Calculated properties

| crystal | symmetry | system | functional | remark | result |
|---|---|---|---|---|---|
| rhombohedral LiAl3 | R-3m | - | r2SCAN | - | density 2.25 g/cm³; energy above competing phases 78 meV/atom; cohesive energy 3.11 eV/atom; states at Fermi level 0.36 per eV per atom |
| Li5Pd4Pt | P4/m | - | r2SCAN | - | volume 12.9 Å³ per atom |
| rhombohedral LiGa2Al4SnAs7 | R3m | - | r2SCAN | - | volume 23.6 Å³ per atom |
| orthorhombic Re2AlB2 | Cmmm | - | r2SCAN+rVV10 | - | shear modulus 148 GPa; Young's modulus 383 GPa |
| Rb2I4O11 | P1 | - | HSE06 | - | net magnetic moment 0.00 μB per atom |
| tetragonal BaAc3Co3NiC8 | P41 | temperature: 300 | r2SCAN+rVV10 | - | share of the heat-carrying phonons' scattering that is by four-phonon collisions at 300 K by the Boltzmann equation in r2SCAN 4.8 %; free path beyond which half of the heat is carried at 300 K by the Boltzmann equation in r2SCAN 57.2 nm |
| orthorhombic ZrO(SeO3) | Pnma | - | r2SCAN | without LO-TO splitting | highest zone-center phonon frequency 958 cm⁻¹ |
| orthorhombic Zr2Nb2MoN6 | Cmcm | temperature: 300 | Boltzmann equation in r2SCAN | - | mean lattice thermal conductivity in r2SCAN at 300 K 26.5 W/(m K); lattice thermal conductivity in its worst direction at 300 K by the Boltzmann equation in r2SCAN 25.15 W/(m K); ratio of the best direction's lattice thermal conductivity to the worst's at 300 K by the Boltzmann equation in r2SCAN 1.11; mean width of the phonons, as a share of their frequency, at 300 K by the Boltzmann equation in r2SCAN 0.39 %; share of the lattice thermal conductivity that is tunnelling between modes at 300 K by the Boltzmann equation in r2SCAN 0.83 % |
| monoclinic TlBiNiMnO6 | Pc | - | HSE06, on the structure from r2SCAN+U | - | electronic permittivity in HSE06 7.22 |
| Cs2LiBiO3 | Pnma | - | HSE06 | - | computed least direct gap 3.67 eV; computed band gap with spin-orbit coupling 3.66 eV; density 5.00 g/cm³; energy above competing phases 53 meV/atom |
| hexagonal TlYS2 | P63/mmc | - | HSE06 | - | computed least direct gap 3.15 eV; computed band gap with spin-orbit coupling 1.86 eV |
| monoclinic Ga2Ge3O9 | Cm | - | HSE06 | - | computed least direct gap 3.74 eV; computed band gap with spin-orbit coupling 3.70 eV; density 5.63 g/cm³; energy above competing phases 28 meV/atom |
| rhombohedral GeSe | R3m | temperature: 600, bands: hse06, carriers: holes, doping: 19 | strained cells' stresses (r2SCAN+rVV10) | - | longitudinal modulus, as AMSET was given it 76 GPa |
| orthorhombic CsAcSiO4 | P212121 | - | r2SCAN | - | net magnetic moment 0.00 μB per atom |
| rhombohedral NdAlO3 | - | - | HSE06 | 4f levels left out | computed band gap 5.71 eV |
| trigonal Li18ZnNi3Mn4(CO3)8F18 | P3 | - | harmonic phonons (r2SCAN, with PBEsol+U's Born charges) | - | zero-point energy by r2SCAN 85.7 meV per atom; top of the phonon spectrum by r2SCAN 1536 cm⁻¹; lowest phonon among the waves that double the cell (negative if imaginary) by r2SCAN 16 cm⁻¹; ratio of the lowest phonon gap's upper edge to its lower (1 if there is no gap) by r2SCAN 1.02 |